First-principles data

LDA+U gives La2CCl2 [P-3m1] a directionally averaged hole effective mass (harmonic mean) of 1.988 m_0. HISS predicts that magnesium tantalate [Amm2] (remark: doubtful) has a directionally averaged hole effective mass (harmonic mean) of 2.981 m_0. DFT-PBEsol gives Y2ScGaN4 [R3m] a directionally averaged hole effective mass (harmonic mean) of 0.590 m_0. DFT-PBEsol gives sodium tetraiodoaluminate [I-4] (remark: doubtful) a directionally averaged hole effective mass (harmonic mean) of 2.265 m_0. r2SCAN+rVV10 predicts that Pb4Te2BrCl3 [Cm] has a directionally averaged hole effective mass (harmonic mean) of 0.894 m_0, a Γ-point frequency of the computational cell's topmost phonon branch of 169.2 cm-1 and a ΔE_mix vs. R-3m Pb2TeBr2 and R-3m Pb2TeCl2 of 1.388 meV atom⁻¹. WC gives magnesium hexafluorogermanate [Fm-3m] (remark: doubtful) a directionally averaged hole effective mass (harmonic mean) of 2.717 m_0. TASK predicts that Ge3Se2Te [C2/c] (remark: doubtful: the gap is so narrow that the bands may be inverted) has a directionally averaged hole effective mass (harmonic mean) of 0.024 m_0. DFT-PBEsol gives K2Rb2SeTe [R3m] (remark: doubtful) a directionally averaged hole effective mass (harmonic mean) of 2.440 m_0. revTPSS gives Al5P4As [I-4m2] a directionally averaged hole effective mass (harmonic mean) of 0.369 m_0. BEEF-vdW gives rubidium mercury zinc fluoride (Rb2HgZnF6) [Fm-3m] (remark: doubtful) a directionally averaged hole effective mass (harmonic mean) of 1.061 m_0. DFT (LDA) gives Cs2CoS2F [P-3m1] a directionally averaged hole effective mass (harmonic mean) of 2.274 m_0. DFT-PBEsol predicts that sodium aluminum selenide (NaAlSe2) [C2] has a directionally averaged hole effective mass (harmonic mean) of 1.562 m_0, a modulus of rigidity (Hill average) of 3.61 GPa, an aggregate Young's modulus Y (VRH) of 9.77 GPa, a Poisson's ratio (Voigt–Reuss–Hill average) of 0.354 and a polycrystalline longitudinal sound velocity of 2.605 km/s. DFT-PBEsol gives ZrIrP [F-43m] (remark: doubtful) a directionally averaged hole effective mass (harmonic mean) of 0.302 m_0. DFT-PBEsol predicts that CaSrSi [F-43m] has a directionally averaged hole effective mass (harmonic mean) of 0.503 m_0, a modulus of rigidity (Hill average) of 20.07 GPa, an aggregate Young's modulus Y (VRH) of 50.46 GPa, a c11 of 75.61 GPa and a c12 of 14.09 GPa. HISS gives Ca4ZnO5 [I4] (remark: doubtful) a directionally averaged hole effective mass (harmonic mean) of 2.244 m_0. OFR2 predicts that Si3Ge2Sn [I-4m2] (remark: doubtful: the gap is so narrow that the bands may be inverted) has a directionally averaged hole effective mass (harmonic mean) of 0.142 m_0.